First-principles data

r²SCAN+D4 gives rhombohedral Ac4Ir2Cl in R-3m, rhombohedral a modulus of rigidity of 16 GPa and a Young modulus of 43 GPa.
r²SCAN+rVV10 predicts that defect chalcopyrite cadmium aluminum selenide has a modulus of rigidity of 21 GPa and a Young modulus of 55 GPa.
r²SCAN predicts that orthorhombic CsCuMgS2 in Cmme, orthorhombic has a modulus of rigidity of 13 GPa and a Young modulus of 33 GPa.
r²SCAN predicts that SrGeSe2 in P21/c has a modulus of rigidity of 10 GPa and a Young modulus of 25 GPa.
r²SCAN gives monoclinic La2WN3 in C2/c, monoclinic a modulus of rigidity of 74 GPa and a Young modulus of 191 GPa.
r²SCAN gives tetragonal NiSb2O6 (nickel antimonate) in P42/mnm, tetragonal a modulus of rigidity of 102 GPa and a Young modulus of 263 GPa.
r²SCAN gives wurtzite lithium bromide a modulus of rigidity of 7 GPa and a Young modulus of 19 GPa. In the lab, LiBr (NaCl structure, Fm-3m) shows a Young's modulus of 37.67 GPa (polycrystal, 298 K, Voigt-Reuss-Hill average of single-crystal constants, from single-crystal elastic constants). In the lab, LiBr (rock salt, Fm-3m) shows a shear modulus of 15.06 GPa (295 K, Hill average of single-crystal elastic constants, ultrasonic pulse).
r²SCAN predicts that Sc3Zn3O in Fd-3m has a modulus of rigidity of 83 GPa and a Young modulus of 199 GPa.
r²SCAN gives La4IrO7 in C2/m a modulus of rigidity of 53 GPa and a Young modulus of 139 GPa.
r²SCAN gives cubic V3H4 in Fd-3m, cubic a modulus of rigidity of 57 GPa and a Young modulus of 151 GPa.
r²SCAN gives hexagonal MoSn2 in P6222, hexagonal a modulus of rigidity of 76 GPa and a Young modulus of 191 GPa.
r²SCAN gives orthorhombic TaMn2B4 in Immm, orthorhombic a modulus of rigidity of 217 GPa and a Young modulus of 511 GPa.
r²SCAN predicts that orthorhombic Sc3CO2 in Immm, orthorhombic has a modulus of rigidity of 137 GPa and a Young modulus of 329 GPa.
r²SCAN predicts that cubic Y4PtCd in F-43m, cubic has a modulus of rigidity of 27 GPa and a Young modulus of 71 GPa.
r²SCAN+D4 gives rhombohedral Ac2Ge2Te in R-3m, rhombohedral a modulus of rigidity of 24 GPa and a Young modulus of 64 GPa.
r²SCAN+rVV10 gives tetragonal Mg5Sn2 in P42/mnm, tetragonal a modulus of rigidity of 15 GPa and a Young modulus of 40 GPa.
r²SCAN+rVV10 gives orthorhombic Ir2S3 (iridium(III) sulfide) in Pbcn, orthorhombic a modulus of rigidity of 108 GPa and a Young modulus of 275 GPa.
r²SCAN+D4 predicts that BiScS3 in P21/m has a modulus of rigidity of 19 GPa and a Young modulus of 49 GPa.
r²SCAN+rVV10 gives monazite-type bismuth phosphate in P21/c, monoclinic a modulus of rigidity of 53 GPa and a Young modulus of 138 GPa.
r²SCAN+rVV10 predicts that tetragonal KAlTe2 in I4/mcm, tetragonal has a modulus of rigidity of 16 GPa and a Young modulus of 39 GPa.
r²SCAN gives rhombohedral Y2CTe in R-3m, rhombohedral a modulus of rigidity of 60 GPa and a Young modulus of 148 GPa.
r²SCAN predicts that Zr3Fe4Si4 in Immm has a modulus of rigidity of 96 GPa and a Young modulus of 238 GPa.
r²SCAN predicts that triclinic Ni7PtGe8 in P-1, triclinic has a modulus of rigidity of 71 GPa and a Young modulus of 183 GPa.
r²SCAN gives ZrNb2H6 in Immm a modulus of rigidity of 64 GPa and a Young modulus of 171 GPa.
r²SCAN predicts that orthorhombic YRu2Al10 in Cmcm, orthorhombic has a modulus of rigidity of 75 GPa and a Young modulus of 188 GPa.
r²SCAN+rVV10 gives rhombohedral As8S3 in R-3m, rhombohedral a modulus of rigidity of 19 GPa and a Young modulus of 48 GPa.
r²SCAN predicts that Mn2CoAl in Fm-3m has a modulus of rigidity of 79 GPa and a Young modulus of 196 GPa.
LDA predicts that Sc6ZnTe2 in P-62m has a modulus of rigidity of 50 GPa and a Young modulus of 126 GPa.
r²SCAN+rVV10 gives cubic Zr3Ni3Sb4 in I-43d, cubic a modulus of rigidity of 72 GPa and a Young modulus of 184 GPa.
r²SCAN+U gives triclinic SrCaCu(PO4)2 in P-1, triclinic a modulus of rigidity of 36 GPa and a Young modulus of 94 GPa.
r²SCAN+rVV10 gives Bi2Sn3Te2S4 in R-3m a modulus of rigidity of 23 GPa and a Young modulus of 58 GPa.
r²SCAN predicts that D024 HfPt3 in P63/mmc has a modulus of rigidity of 114 GPa and a Young modulus of 296 GPa.